Calculated properties

HSE06 gives InAl3Sb4 (P-43m) (P = 3 GPa) a calculated band gap of 1.5 eV.
DD-r2SCANH gives GaAlN2 (I-42d) a calculated band gap of 4.8 eV.
PBEsol gives ZrNbZn6 (P4/mmm) a cell volume per atom of 15 Å³/atom.
r2SCAN predicts that In2AlN3 (P-3m1) (biaxial ε∥ = +0.8%, (0001) plane) has a calculated lowest direct bandgap of 1.621 eV.
PET-OMat-S (machine-learned potential) gives Sr3PbO4 (Amm2) (+1.5% biaxial strain in the (100) plane) an E_strained − E_unstrained of 3.476 meV/atom and an average in-plane stress (tensile positive) of 2.004 GPa.
PBEsol predicts that NbMo3 (Fm-3m) has a single-crystal elastic constant C44 of 89.28 GPa, a direction-averaged ωp of 7.734 eV, a product of resistivity and electron mean free path, averaged over directions of 6.922 10⁻¹⁶ Ω m², a Poisson's ratio from the Hill-averaged bulk and shear moduli of 0.310, a polycrystalline longitudinal sound velocity of 6.354 km/s and a S-wave velocity of the polycrystalline material of 3.334 km/s.
mBJ predicts that Mg5CdO6 (P-6m2) (fixed Mg5ZnO6 cell) has a calculated band gap of 3.5 eV.
HSE06 gives AgCd2AlTe4 (I-42m) (at 4.5 GPa) a calculated band gap of 2.1 eV.